compound & system & theory & C_Q(⁶⁹Ga) [MHz] & η_Q & spin density integrated over the atom's Voronoi cell [electrons] & spin-up minus spin-down s occupation in the atom's PAW sphere [electrons] & l = 1 component of the spin population in the atom's PAW sphere [electrons] \\
\hline
gallium nitride & complex formed by substitutional manganese on the gallium site and substitutional arsenic on the nitrogen site, charge +1, spin 3/2, about Cs symmetry, nucleus: Ga with 4 N at 1.94 to 1.98 Å, 3.29 Å from the atom with the most spin, mean of 2 alike & HSE06 & 9.54 & 0.69 & 0.010 & 0.005 & 0.007 \\